LaYO₃(100) with a SrF₂(110) overlayer
functional: r2SCAN+rVV10
interfacial work of separation: 1.01 J/m^2
minimum interfacial distance: 2.30 Å
interface dipole: -2.22 eV

hexagonal CdS(101̄0)/rhombohedral InSe(0001) interface
functional: r2SCAN+rVV10 with HSE06 band edges
valence band lineup (CdS measured from InSe): -0.345 eV
conduction band lineup (CdS measured from InSe): 0.722 eV

HfWC₂ [P6₃/mmc]
functional: revTPSS
mass density: 14.47 g cm⁻³
electronic DOS g(EF): 0.03 per eV per atom

vertical MoS₂/WSeS heterostructure of monolayers
functional: r2SCAN+rVV10
interlayer binding energy: 17.7 meV/Å^2
d_int: 3.38 Å
interface dipole: 0.0190 eV

MgI₂(0001)/SnS₂(0001) interface
functional: r2SCAN+rVV10 with HSE06 band edges
valence band lineup (MgI₂ measured from SnS₂): 0.529 eV
conduction band lineup (MgI₂ measured from SnS₂): 2.38 eV

vertical GaSe/GeH heterostructure of monolayers
functional: r2SCAN+rVV10 with HSE06 band edges
remark: this method failed a lab check: barrier for holes
valence band lineup (GeH measured from GaSe): 1.22 eV

LuVO₄(100) with a CaCrO₄(100) overlayer
functional: r2SCAN+rVV10
interfacial work of separation: 1.31 J/m^2
minimum interfacial distance: 2.29 Å
interface dipole: -0.596 eV

BeGeN₂ [Pna2₁]
functional: r2SCAN+rVV10
formation energy per atom: -0.81 eV per atom

MgO(100) with a Ti₃AlC(100) overlayer, fit 2
functional: r2SCAN+rVV10
remark: this method failed a lab check: work of separation
interfacial work of separation: 0.849 J/m^2

F-43m BN(110) on P21/c SrNb2O6(010)
functional: r2SCAN+rVV10
interfacial work of separation: 1.39 J/m^2
minimum interfacial distance: 1.46 Å
interface dipole: 1.89 eV

cubic CdS(100)/Mg₃NF₃(100) interface
functional: r2SCAN+rVV10 with HSE06 band edges
valence band lineup (CdS measured from Mg₃NF₃): 0.579 eV
conduction band lineup (CdS measured from Mg₃NF₃): -2.79 eV

Zr₃P [Cmcm]
functional: r2SCAN
bulk elastic modulus: 124 GPa

GaSb(110)/Ba₄As₂O(001) interface
functional: r2SCAN+rVV10 with HSE06 band edges
valence band lineup (GaSb measured from Ba₄As₂O): 0.388 eV
conduction band lineup (GaSb measured from Ba₄As₂O): -0.130 eV

TiO₂(112) [I4₁/amd] with a LiOH(001) overlayer
functional: r2SCAN+rVV10
interfacial work of separation: 0.197 J/m^2
minimum interfacial distance: 1.99 Å
interface dipole: -0.467 eV

Fm-3m Mg2Si(110) on Fddd RuAl2(111)
functional: r2SCAN+rVV10
interfacial work of separation: 1.86 J/m^2
minimum interfacial distance: 2.50 Å
interface dipole: -0.362 eV

Y₃NiRh₂Al₃ [P6̄2m]
functional: PBEsol
mass density: 6.21 g cm⁻³
ΔE vs. competing phases: 15 meV/atom
electronic DOS g(EF): 0.63 per eV per atom

CsS(101) with a KF(100) overlayer, fit 3
functional: r2SCAN+rVV10
interfacial work of separation: 0.225 J/m^2
minimum interfacial distance: 2.87 Å
interface dipole: 0.494 eV

CsPbCl₃(110) with a MgTe₂(110) overlayer
functional: r2SCAN+rVV10
interfacial work of separation: 0.620 J/m^2
minimum interfacial distance: 2.39 Å
interface dipole: -0.0351 eV

ordered In₀.₂₅Al₀.₇₅N [Pmn2₁]
functional: r2SCAN+rVV10
cell volume per atom: 11.5 Å³/atom

Pt(111)/TiO2-terminated SrTiO₃(001) (cubic perovskite structure) interface
functional: r2SCAN+rVV10 with HSE06 band edges
electron barrier height: 0.884 eV

SiC(110) [F4̄3m] with a BeO(112̄0) overlayer
functional: r2SCAN+rVV10
interfacial work of separation: 1.39 J/m^2
minimum interfacial distance: 1.70 Å
interface dipole: -1.41 eV

ZnCdSe (Zn content 31.25%)/Zn₀.₂₅Cd₀.₁₂₅Mg₀.₆₂₅Se interface grown on InP(001)
functional: HSE06 + spin-orbit coupling
conduction band lineup (Zn₀.₂₅Cd₀.₁₂₅Mg₀.₆₂₅Se measured from Zn₀.₃₁₂₅Cd₀.₆₈₇₅Se): 0.729 eV
valence band lineup (Zn₀.₃₁₂₅Cd₀.₆₈₇₅Se measured from Zn₀.₂₅Cd₀.₁₂₅Mg₀.₆₂₅Se): 0.532 eV
theoretical bandgap of Zn₀.₃₁₂₅Cd₀.₆₈₇₅Se: 1.56 eV
theoretical bandgap of Zn₀.₂₅Cd₀.₁₂₅Mg₀.₆₂₅Se: 2.82 eV

BaZrO₃(100) with a KZnF₃(100) overlayer
functional: r2SCAN+rVV10
interfacial work of separation: 2.42 J/m^2
minimum interfacial distance: 1.91 Å
interface dipole: 1.61 eV

monolayer PtTe2 on Pt(111)
functional: r2SCAN+rVV10 with HSE06 band edges
remark: this method failed a lab check: a barrier's change between two contacts, against spectra
electron barrier height: 0.994 eV
hole barrier height: -0.343 eV